First-principles data

compound & symmetry & case & functional & thermoelectric power for 10²⁰ electrons/cm³ at 600 K assuming a relaxation time inversely proportional to the density of states [μV/K] & Seebeck coefficient at 600 K and a hole concentration of 10²⁰ cm⁻³ (scattering rate proportional to the DOS) [μV/K] \\
\hline
tetradymite (Bi2Te2S) & - & temperature: 600, bands: hse06, doping: 20 & Boltzmann transport with scattering in proportion to the density of states (r2SCAN's bands fitted to HSE06's, with spin-orbit coupling) & -14 & 48 \\
ThOTe & P4/nmm & temperature: 600, bands: hse06, doping: 20 & Boltzmann transport with scattering in proportion to the density of states (r2SCAN's bands fitted to HSE06's, with spin-orbit coupling) & -75 & 29 \\